First-principles data

With HSE12s+SOC, we obtain for TiAuIn2 (P4/mmm, No. 123) (-1.2% [001] uniaxial strain) a density of states within about 0.2 eV of the Fermi level of 0.476 states/eV per atom, a mean Fermi velocity of 5.072 10⁵ m/s, an energy relative to the unstrained cell of 0.706 meV/atom and a uniaxial stress, positive in tension of -1.208 GPa.
Calculations on Ba3Bi2O8 (R-3m, No. 166) with r2SCAN yield an electron effective mass of 0.37 electron masses.
Calculations on Rh2Bi2SeS (P21, No. 4) with PBEsol yield a computed band gap of 0.25 eV.
With r²SCAN+D3(BJ)-ATM, we obtain for Cs5CuO2Te (P4/mmm, No. 123) (at 0.5 GPa) a lowest optical phonon at the zone centre (negative if imaginary) of 34.64 cm⁻¹.